1. Y₂Ge₂O₇ in No. 2: r2SCAN total magnetic moment per atom 0.0 μB/atom
2. Sr24Hf6O35Te in P1, gap: HSE06, wavelength: 589, thickness: 500: r²SCAN with independent particles and HSE06's gap, where absorption reaches 1 per μm photon energy at α = 1 × 10⁴ cm⁻¹ 4.32 eV
3. Nb₃NiSi₃ in No. 12: r²SCAN, harmonic minimum optical phonon frequency at q = 0 (r2SCAN, imaginary given as negative) 102 cm-1, highest zone-centre mode frequency from r²SCAN, neglecting LO–TO splitting 481 cm-1, lowest cell-doubling phonon frequency (r2SCAN, negative if imaginary) 50 cm-1, largest-magnitude imaginary frequency in the r2SCAN phonon spectrum (shown as negative, 0 if none) 0 cm-1, max. phonon freq. (r2SCAN) 484 cm-1, avg. phonon freq. (DFT, r2SCAN) 262 cm-1
4. Y₅AsSe₄ in No. 71: r2SCAN density 5.77 g cm⁻³, decomposition energy ΔE_d (compound minus competing phases) 7 meV per atom, cohesion energy 5.36 eV/atom, total DOS at the Fermi energy 0.45 per eV per atom
5. Dy5Hg2Bi in I4/mcm: r2SCAN density 10.62 g cm⁻³, decomposition energy ΔE_d (compound minus competing phases) 13 meV per atom, total DOS at the Fermi energy 0.54 per eV per atom
6. FeB4 in Pnnm: r2SCAN rigidity modulus 206 GPa, Young's modulus E 498 GPa
7. La3SiBr3 in Pm-3m: r²SCAN+rVV10 bulk elastic modulus 52 GPa
8. Mg2InSbO6 in R3: G₀W₀@r²SCAN calculated E_g,dir − E_g (G0W0, no excitonic effects) 0.11 eV
9. HfTiN2 in R-3m, (10-14) surface: RPBE RPBE adsorption energy of H -0.21 eV, ΔE_OH* (RPBE) -1.479 eV, E_ads(H) − E_ads(OH) (RPBE) 1.27 eV
10. Ca3Pt2Ge3 in Cmcm: PBEsol bulk elastic modulus 77 GPa
11. SnGeO4 in Cmmm: r2SCAN calculated band gap E_g 1.8 eV
12. CuCd₂GaTe₄ in No. 121: HSE06+D3 V/N 30 A^3/atom